DFT results

With r²SCAN+D3(BJ), we obtain for the (11-20) surface of Cd3HgS2Te2 (P3m1) (8.7 Å film) (remark: doubtful: it includes the strain energy of another functional's geometry) a surface energy of 0.3 J/m2. Calculations on the (101) tetragonal Al<sub>4</sub>GePt surface (P4/mmm) (6.9 Å thick film) with PET-MAD-S 1.6 (machine-learned potential) yield a surface energy of 1.0 J/m2. Calculations on the (100) surface of Mg3PdCu (Cmcm) (8.9 Å film) with hybrid DFT (HSE06) (remark: doubtful: it includes the strain energy of another functional's geometry) yield a surface energy of 1.0 J/m2. With WC, we obtain for the (11-20) surface of LiCaSn (P-6m2) (7.3 Å film) (remark: doubtful: it includes the strain energy of another functional's geometry) a surface energy of 0.9 J/m2. With DFT-PBEsol, we obtain for the (100) surface of HfPd5Cu2 (I4/mmm) (8.0 Å film) a surface energy of 2.0 J/m2. With DFT (r2SCAN), we obtain for the (001) α-gallium dibromide surface (Pnna) (10.0 Å thick film) a surface energy of 0.0 J/m2. With DFT (LDA), we obtain for the (100) tetragonal ordered SnS<sub>0.2</sub>Se<sub>0.8</sub> surface (I4/mmm) (6.3 Å thick film) (remark: doubtful: it includes the strain energy of another functional's geometry) a surface energy of 0.6 J/m2. Calculations on the (11-20) hexagonal CuGe surface (P6<sub>3</sub>/mmc) (11.3 Å thick film) with PET-OMAD-S (machine-learned potential) yield a surface energy of 1.2 J/m2. Calculations on the (100) orthorhombic MgPb<sub>4</sub>S<sub>4</sub>Se surface (Imm2) (8.1 Å thick film) with hybrid DFT (HSE06) (remark: doubtful: it includes the strain energy of another functional's geometry) yield a surface energy of 0.3 J/m2. Calculations on the (100) orthorhombic ordered FrBr<sub>0.8</sub>I<sub>0.2</sub> surface (Immm) (7.9 Å thick film) with hybrid DFT (HSE06) yield a surface energy of 0.2 J/m2. Calculations on the (110) tetragonal Ca<sub>4</sub>O<sub>5</sub>Zn surface (I4) (10.4 Å thick film) with SevenNet-l3i5+D3(BJ) (machine-learned potential) yield a surface energy of 1.4 J/m2. With hybrid DFT (HSE06), we obtain for the (0001) trigonal AgPt<sub>8</sub> surface (P-31m) (13.6 Å thick film) (remark: doubtful: it includes the strain energy of another functional's geometry) a surface energy of 1.5 J/m2. Calculations on the (010) monoclinic Ir<sub>7</sub>Rh<sub>3</sub> surface (C2/m) (5.7 Å thick film) with r²SCAN+SOC (remark: doubtful: it includes the strain energy of another functional's geometry) yield a surface energy of 3.0 J/m2. With vdW-DF3-opt1, we obtain for the (100) tetragonal AuSrZn<sub>3</sub> surface (I4mm) (6.4 Å thick film) (remark: doubtful: it includes the strain energy of another functional's geometry) a surface energy of 0.9 J/m2. With PET-OMAD-S (machine-learned potential), we obtain for the (100) monoclinic CN<sub>5</sub>Nb<sub>2</sub>Ti<sub>4</sub> surface (C2/m) (13.6 Å thick film) a surface energy of 2.6 J/m2. Calculations on the (10-10) hexagonal ordered Ta<sub>0.5</sub>Nb<sub>0.5</sub>N surface (P-62m) (14.6 Å thick film) with r²SCAN+SOC (remark: doubtful: it includes the strain energy of another functional's geometry) yield a surface energy of 3.3 J/m2. Calculations on the (11-20) rhombohedral GaLaPd<sub>2</sub> surface (R-3m) (6.6 Å thick film) with DFT (r2SCAN) yield a surface energy of 1.2 J/m2. Calculations on the (001) tetragonal BiZr<sub>8</sub> surface (I4/mmm) (8.4 Å thick film) with DFT-PBEsol yield a surface energy of 1.6 J/m2. With DFT (r2SCAN), we obtain for the (010) surface of orthorhombic dicopper tin trisulfide (Cu<sub>2</sub>SnS<sub>3</sub>) (Imm2) (17.1 Å thick film) a surface energy of 0.4 J/m2. With SG4, we obtain for the (10-10) hexagonal Ag<sub>3</sub>Cu surface (P6<sub>3</sub>/mmc) (9.7 Å thick film) a surface energy of 1.1 J/m2. Calculations on the (010) monoclinic Mo<sub>3</sub>Ta<sub>5</sub> surface (C2/m) (4.8 Å thick film) with hybrid DFT (HSE06) (remark: doubtful: it includes the strain energy of another functional's geometry) yield a surface energy of 3.3 J/m2. Calculations on the (100) monoclinic Au<sub>8</sub>In surface (C2/m) (12.9 Å thick film) with hybrid DFT (HSE06) (remark: doubtful: it includes the strain energy of another functional's geometry) yield a surface energy of 0.9 J/m2. With HISS, we obtain for the (100) tetragonal InRh<sub>3</sub> surface (I4/mmm) (5.9 Å thick film) (remark: doubtful: it includes the strain energy of another functional's geometry) a surface energy of 2.2 J/m2. With r²SCAN+rVV10, we obtain for the (110) surface of TiV5 (C2/m) (7.3 Å film) (remark: doubtful: it includes the strain energy of another functional's geometry) a surface energy of 2.8 J/m2.